DFT results

According to r2SCAN, a Fe$_{2}$Co$_{3}$(103) slab (I4/mmm) has a surface energy per unit area of 2.91 J m⁻². According to r2SCAN, a MnGaGe(001) slab (P4/nmm) has a surface energy per unit area of 1.09 J m⁻². At the r2SCAN level, a La$_{2}$Au(210) slab (Pnma) shows a surface energy per unit area of 0.86 J m⁻². At the r2SCAN level, a Ni$_{5}$Pt$_{2}$(001) slab (C2/m) shows a surface energy per unit area of 2.28 J m⁻². At the r2SCAN level, a Mn$_{2}$B$_{3}$(131) slab (Cmcm) (NM calculation) shows a surface energy per unit area of 1.37 J m⁻². At the r2SCAN level, a Zr$_{4}$NiZn(100) slab (I422) (NM calculation) shows a surface energy per unit area of 1.84 J m⁻². At the r2SCAN level, an YPt$_{2}$In(10-11) slab (P6$_{3}$/mmc) shows a surface energy per unit area of 1.36 J m⁻². According to r2SCAN+rVV10, a C$_{5}$H$_{7}$ON$_{3}$S·3H$_{2}$O(111) slab (P-1) has a surface energy per unit area of 0.24 J m⁻². At the r2SCAN level, the (21-31) surface of Sr3Mg16 (P63/mmc) shows a surface energy per unit area of 0.76 J m⁻². At the r2SCAN level, a cadmium orthoborate(111) slab (P-1) shows a surface energy per unit area of 0.75 J m⁻². At the r2SCAN+rVV10 level, the (11-20) surface of SnGe4Te4Se (R3m) shows a surface energy per unit area of 0.47 J m⁻². At the r2SCAN level, an YRhO$_{3}$(021) slab (Pnma) shows a surface energy per unit area of 1.97 J m⁻².